Simulation summary

CsClF6 in R-3m, no. 166, uniaxially strained by +1% along [11-20] / r2SCAN meta-GGA / lowest zone-center optical phonon frequency (negative if imaginary): 41.53 1/cm / mean clamped-ion dielectric constant: 2.315 / long-wavelength index of refraction (isotropic average): 1.522
NbCdGa2 in P4/mmm / PET-OMat-S (machine-learned potential) / lowest zone-center optical phonon frequency (negative if imaginary): 101.8 1/cm
Sr4Sb2O in I4mm, no. 107, uniaxially strained by -1% along [001] / r2SCAN meta-GGA / lowest zone-center optical phonon frequency (negative if imaginary): 25.70 1/cm / mean clamped-ion dielectric constant: 7.181 / long-wavelength index of refraction (isotropic average): 2.680
ZrTe2 in R-3m, no. 166 / DFT-LDA / lowest zone-center optical phonon frequency (negative if imaginary): 98.45 1/cm
CdZr2Al in P4/mmm, no. 123 / DFT-LDA / lowest zone-center optical phonon frequency (negative if imaginary): 105.2 1/cm
HgMg3S3Te in R3m, no. 160 / SevenNet-l3i5 (machine-learned potential) / lowest zone-center optical phonon frequency (negative if imaginary): 29.62 1/cm
half-Heusler HfRhBi / DFT-LDA / lowest zone-center optical phonon frequency (negative if imaginary): 140.5 1/cm
AgBiSTe in R3m, no. 160 / HSE06 hybrid DFT / lowest zone-center optical phonon frequency (negative if imaginary): 48.67 1/cm
Hg2Zn3Se4Te in R3m, no. 160 / r2SCAN meta-GGA / lowest zone-center optical phonon frequency (negative if imaginary): 16.90 1/cm
CaCu4Cd in F-43m, no. 216, lattice parameters set to CaCu4In values / r2SCAN meta-GGA / lowest zone-center optical phonon frequency (negative if imaginary): 97.23 1/cm
Ni2SnIn in P4/mmm, no. 123 / HSE12s / lowest zone-center optical phonon frequency (negative if imaginary): 68.73 1/cm
BeCdO2 in I-42d, at 3 GPa / r2SCAN+D3(BJ)-ATM / lowest zone-center optical phonon frequency (negative if imaginary): 124.9 1/cm / mean clamped-ion dielectric constant: 4.229 / long-wavelength index of refraction (isotropic average): 2.056 / birefringence Δn (n_e − n_o): -0.014